| Formula | Symmetry | System | Functional | Remark | Result |
|---|---|---|---|---|---|
| Hf2TiC3 | I4/mmm | neutral H interstitial, 30-atom cell | PBEsol | - | electronic DOS in a window of about ±0.4 eV centered on the Fermi energy 0.165 states/eV per atom |
| NbAs | I41md | (100) surface, 6.9 Å film | PBE | - | E_vac − EF 4.56 eV |
| NiN2O6 | Pa-3 | - | r2SCAN | - | maximum local spin moment 1.687 Bohr magnetons |
| Ta4Cu3PtAl8 | Immm | - | EAM (force field) | doubtful: it relaxed to a cell whose proportions differ from the given one's by over 8% | Γ-point frequency of the computational cell's topmost phonon branch 329.3 1/cm |
| HfGe3Si4O16 | P1 | - | MACE-MPA-0 (machine-learned potential) | doubtful: the cell and its end members may not have kept one structure | mixing energy relative to HfSiO4 and GeSiO4 in the P21 structure 3.941 meV per atom |
| RhCoNiAl3 | Immm | neutral cobalt-on-rhodium antisite defect (Co_Rh), supercell size: 24 atoms | PBEsol | - | electronic DOS in a window of about ±0.4 eV centered on the Fermi energy 0.537 states/eV per atom; degree of spin polarisation around EF 3.36 %; total magnetic moment per cell 1.987 Bohr magnetons; maximum local spin moment 0.413 Bohr magnetons |
| Hf2Ta3C5 | C2/m | neutral C vacancy (next to 3 Hf and 3 Ta), 30-atom cell, from the pure elements | PET-OMat-S (machine-learned potential) | - | defect formation energy 0.88 eV |
| SnGe | P63/mmc | - | PW91 | - | computed bandgap 0.00 eV |